First-principles data

[RPBE//r2SCAN+rVV10] amorphous SiO2 with 1.4 free OH per nm², reaction Si* + TaCl5(g) → [1 Ta in Si's place, with 1 Cl adsorbed]* + SiCl4(g) at a top Si atom (originally bonded to 4 O), 1.45 nm² cell (remark: not checked against measurements; one patch of a glass that a learned potential made; the site is in a strained three-membered ring; the surface is metastable, as it has a lower form): ΔE_conv = 0.04 eV
[ωB97M-V//ωB97X-D3(BJ)] gas-phase reaction RuCp2 + Si(NH2)4 → Ru(NH2)Cp + Si(NH2)3(cyclo[CHCHCHCHCH]), second reactant: a molecular model of an amino group; surface modeled: silicon nitride (remark: not checked against measurements): H(products) − H(reactants) at 298 K = 347.6 kJ mol⁻¹, Gibbs free energy of reaction at 100 °C and 1 bar = 320.0 kJ mol⁻¹, Gibbs free energy of reaction at 200 °C and 1 bar = 313.2 kJ mol⁻¹, Gibbs free energy of reaction at 300 °C and 1 bar = 306.4 kJ mol⁻¹, Gibbs free energy of reaction at 400 °C and 1 bar = 299.8 kJ mol⁻¹
[ωB97M-V//ωB97X-D3(BJ)] gas-phase release of a singly charged hydrogen cation from IrO2H⁺ to form IrO2 (remark: not checked against measurements): dissociation energy D_0 = 5.91 eV
[CCSD(T)//ωB97X-D3(BJ)] capture of a free electron by vapor-phase Sb(SH)3 with dissociation to Sb(SH)2⁻ + SH (remark: not checked against measurements): 0 K thermochemical limit for the reaction = 0.65 eV